{"compound": "Co3Ni5Cu2", "space_group": "P3m1, no. 156", "system": "Pt incorporated on the Ni sublattice (PtNi) (site 2 of 5), 20% Pt-doped", "method": "DFT-PBEsol", "lattice constant a [Å]": 2.536, "lattice constant c [Å]": 20.24, "mean distance from the doped site to its 12 nearest neighbours [Å]": 2.593, "change in volume per atom [%]": 6.503}
{"compound": "VFe2Pd4Pt2", "space_group": "C2/m, no. 12", "method": "DFT-r2SCAN", "remark": "doubtful", "density of states within about 0.4 eV of the Fermi level [states/eV per atom]": 0.629, "spin polarisation near the Fermi level [%]": -49.82, "largest spin moment on one atom [μB]": 3.367, "energy of mixing from VFe2Pd6 and VFe2Pt6 in the Fmmm structure [meV/atom]": -10.51}
{"compound": "In3SnBi", "space_group": "C2/m, no. 12", "system": "(100) surface, 11.4 Å thick layer", "method": "DFT-HSE06", "density of states within about 0.2 eV of the Fermi level [states/eV per atom]": 0.348}
{"compound": "BaFeRhP2", "space_group": "I-4m2", "method": "DFT-r2SCAN", "density of states within about 0.4 eV of the Fermi level [states/eV per atom]": 0.438, "shear modulus (Hill average) [GPa]": 58.21, "Young's modulus (Hill average) [GPa]": 145.8, "elastic constant C11 [GPa]": 208.9, "elastic constant C12 [GPa]": 71.08, "elastic constant C13 [GPa]": 54.94}
{"compound": "Sn3Ge4", "space_group": "C2/m", "method": "MACE-MPA-0 (machine-learned potential)", "volume [Å³/atom]": 28.0}
{"compound": "Mg2Cd2Zn4Te3Se5", "space_group": "Pm, no. 6", "method": "DFT-r2SCAN", "theoretical band gap [eV]": 0.96}
{"compound": "Ta4Ir5Zn", "space_group": "P4/mmm, no. 123", "system": "neutral missing Zn atom (VZn), simulation box of 40 atoms", "method": "r2SCAN+SOC", "density of states within about 0.4 eV of the Fermi level [states/eV per atom]": 0.741}
{"compound": "TiTaPtAl3", "space_group": "Amm2, no. 38", "system": "Ir incorporated on the Pt sublattice (IrPt), site fraction 1/6", "method": "MACE-MPA-0 (machine-learned potential)", "substitution energy [eV]": 0.51}